Simulation summary

| Compound | System | Theory | Remark | Segregation energy from a substitutional site in bulk Au (negative if bound) [eV] |
|---|---|---|---|---|
| bismuth at the Σ7 (321)[-111] symmetric tilt grain boundary in fcc gold | solute swapped for an Au atom 3.7 Å from the plane of the boundary, one per 0.95 nm² of boundary area | DFT (r2SCAN) | this method missed its lab check | -0.27 |